Calculated properties

| Crystal | Space group | Functional | E_mix (ref. Cs2TaCl6 and K2TaCl6, both Fm-3m) [meV atom⁻¹] |
|---|---|---|---|
| CsKTaCl6 | I-4m2, tetragonal | DFT (PBE) | 5.681 |